DFT results

Compound  Space group  Theory  Result
LiLa2PuS5  Cmc21  r2SCAN  electron density of states mass 0.65 m_e; effective density of conduction states at 300 K 1.3e+19 per cm³; distance to the next conduction band of its spin 0.43 eV; hole density of states mass 26 m_e; effective density of valence states at 300 K 3.4e+21 per cm³; distance to the next valence band of its spin 0.00 eV
Sr4Tc3O10  I4/mmm  r2SCAN  electron density of states mass 3.6 m_e; effective density of conduction states at 300 K 1.7e+20 per cm³; distance to the next conduction band of its spin 0.00 eV; hole mass 1.7 m_e; hole density of states mass 2.4 m_e; effective density of valence states at 300 K 9.4e+19 per cm³
Al₃CaGdO₇  P2₁, No. 4  r2SCAN  electron density of states mass 8.6 m_e; effective density of conduction states at 300 K 6.3e+20 per cm³; distance to the next conduction band of its spin 0.00 eV; distance to the conduction bottom of the other spin 0.02 eV; hole mass 8.6 m_e; hole density of states mass 7.7 m_e
AgFeF4  Pmna  r2SCAN+U  electron density of states mass 23 m_e; effective density of conduction states at 300 K 2.9e+21 per cm³; distance to the next conduction band of its spin 0.07 eV; hole mass 4.4 m_e; hole density of states mass 4.7 m_e; effective density of valence states at 300 K 2.6e+20 per cm³
C₁₁H₁₂O₆  P1̄, No. 2  r2SCAN+rVV10  electron density of states mass 5.4 m_e; effective density of conduction states at 300 K 3.2e+20 per cm³; distance to the next conduction band 0.19 eV; hole mass 8.0 m_e; hole density of states mass 6.0 m_e; effective density of valence states at 300 K 3.7e+20 per cm³
Cl₉Cs₃HgMg₂  P3̄m1, No. 164  r2SCAN+rVV10  electron density of states mass 0.40 m_e; effective density of conduction states at 300 K 6.5e+18 per cm³; distance to the next conduction band 3.71 eV; hole mass 2.7 m_e; hole density of states mass 10 m_e; effective density of valence states at 300 K 8.2e+20 per cm³
C₁₂H₁₄Cl₂O₄  C2/c, No. 15  r2SCAN+rVV10  electron density of states mass 13 m_e; effective density of conduction states at 300 K 1.2e+21 per cm³; distance to the next conduction band 0.01 eV; hole mass 14 m_e; hole density of states mass 12 m_e; effective density of valence states at 300 K 9.8e+20 per cm³
RbCuCdSe2  Cmme  r2SCAN+rVV10  electron density of states mass 0.29 m_e; effective density of conduction states at 300 K 4e+18 per cm³; distance to the next conduction band 0.48 eV; hole mass 1.3 m_e; hole density of states mass 1.3 m_e; effective density of valence states at 300 K 3.6e+19 per cm³
Ca₃O₁₈Sc₂Se₆  R3̄c, No. 167  r2SCAN  electron density of states mass 3.0 m_e; effective density of conduction states at 300 K 1.3e+20 per cm³; distance to the next conduction band 0.00 eV; hole mass 21 m_e; hole density of states mass 13 m_e; effective density of valence states at 300 K 1.1e+21 per cm³
AlLa₃NiS₇  P6₃, No. 173  r2SCAN  electron density of states mass 6.5 m_e; effective density of conduction states at 300 K 4.2e+20 per cm³; distance to the next conduction band of its spin 0.00 eV; hole mass 4.3 m_e; hole density of states mass 10 m_e; effective density of valence states at 300 K 8.5e+20 per cm³
CsPuTe₃Zn  Cmcm, No. 63  r2SCAN+rVV10  electron density of states mass 4.7 m_e; effective density of conduction states at 300 K 2.6e+20 per cm³; distance to the next conduction band of its spin 0.02 eV; distance to the conduction bottom of the other spin 1.10 eV; hole mass 0.51 m_e; hole density of states mass 0.48 m_e
Ac₂FeO₆Sn  P2₁/c, No. 14  r2SCAN+U  electron density of states mass 0.39 m_e; effective density of conduction states at 300 K 6e+18 per cm³; distance to the next conduction band of its spin 0.82 eV; hole mass 8.4 m_e; hole density of states mass 8.6 m_e; effective density of valence states at 300 K 6.3e+20 per cm³
Cl₄RbSc  Pbcn, No. 60  r2SCAN+rVV10  electron density of states mass 17 m_e; effective density of conduction states at 300 K 1.8e+21 per cm³; distance to the next conduction band 0.00 eV; hole mass 6.1 m_e; hole density of states mass 7.4 m_e; effective density of valence states at 300 K 5e+20 per cm³
C10H13ClN4O  Cc  r2SCAN+rVV10  electron density of states mass 9.9 m_e; effective density of conduction states at 300 K 7.8e+20 per cm³; distance to the next conduction band 0.00 eV; hole mass 7.9 m_e; hole density of states mass 9.7 m_e; effective density of valence states at 300 K 7.6e+20 per cm³
CdInPSe  R3m, No. 160  r2SCAN+rVV10  electron density of states mass 0.082 m_e; effective density of conduction states at 300 K 5.9e+17 per cm³; distance to the next conduction band 1.26 eV; hole mass 0.54 m_e; hole density of states mass 1.2 m_e; effective density of valence states at 300 K 3.5e+19 per cm³
BaO₅PbSr₂  Immm, No. 71  r2SCAN  electron density of states mass 0.44 m_e; effective density of conduction states at 300 K 7.4e+18 per cm³; distance to the next conduction band 2.28 eV; hole mass 1.9 m_e; hole density of states mass 4.8 m_e; effective density of valence states at 300 K 2.7e+20 per cm³
Ca₄O₉Ta₂  P3̄c1, No. 165  r2SCAN  electron density of states mass 9.0 m_e; effective density of conduction states at 300 K 6.7e+20 per cm³; distance to the next conduction band 0.00 eV; hole mass 26 m_e; hole density of states mass 17 m_e; effective density of valence states at 300 K 1.7e+21 per cm³
CrLa₃O₆S₃W  P6₃/m, No. 176  r2SCAN  electron density of states mass 16 m_e; effective density of conduction states at 300 K 1.7e+21 per cm³; distance to the next conduction band of its spin 0.00 eV; hole mass 2.0 m_e; hole density of states mass 2.2 m_e; effective density of valence states at 300 K 8.2e+19 per cm³
Rb2CaVCl6  Fm-3m  r2SCAN+U+rVV10  electron density of states mass 3.9 m_e; effective density of conduction states at 300 K 2e+20 per cm³; distance to the next conduction band of its spin 0.01 eV; hole mass 5.2 m_e; hole density of states mass 5.6 m_e; effective density of valence states at 300 K 3.3e+20 per cm³
Li4CoIrO6  C2  r2SCAN+U  electron density of states mass 17 m_e; effective density of conduction states at 300 K 1.8e+21 per cm³; distance to the next conduction band of its spin 0.03 eV; hole mass 6.0 m_e; hole density of states mass 9.1 m_e; effective density of valence states at 300 K 6.9e+20 per cm³
C4H12AlN  P21/c  r2SCAN+rVV10  electron density of states mass 4.4 m_e; effective density of conduction states at 300 K 2.3e+20 per cm³; distance to the next conduction band 0.00 eV; hole mass 2.4 m_e; hole density of states mass 4.7 m_e; effective density of valence states at 300 K 2.5e+20 per cm³
PaS₆Sb₂Tl₂  C2/m, No. 12  r2SCAN+rVV10  electron density of states mass 1.2 m_e; effective density of conduction states at 300 K 3.2e+19 per cm³; distance to the next conduction band of its spin 0.12 eV; distance to the conduction bottom of the other spin 0.04 eV; hole density of states mass 18 m_e; effective density of valence states at 300 K 2e+21 per cm³
Bi₂CdHfO₆  R3, No. 146  r2SCAN  electron density of states mass 1.9 m_e; effective density of conduction states at 300 K 6.4e+19 per cm³; distance to the next conduction band 0.81 eV; hole mass 2.8 m_e; hole density of states mass 15 m_e; effective density of valence states at 300 K 1.4e+21 per cm³
HfO2  P21212  r2SCAN  electron density of states mass 1.3 m_e; effective density of conduction states at 300 K 3.9e+19 per cm³; distance to the next conduction band 0.66 eV; hole mass 2.5 m_e; hole density of states mass 3.1 m_e; effective density of valence states at 300 K 1.4e+20 per cm³